Crystal & Symmetry & System & Theory & Lowest energy to swap two atoms with a machine-learned force field (MLFF-optimized cells, not reoptimized by DFT) [eV] & E(lowest other ordering) − E(crystal) from an ML potential (ML-relaxed cells without DFT relaxation, smallest cells only unless clearly negative in another) [meV atom⁻¹] \\
\hline
ZrZn2Sn & P4/mmm & pair: Sn Zn & a learned potential & 0.25 & -10 \\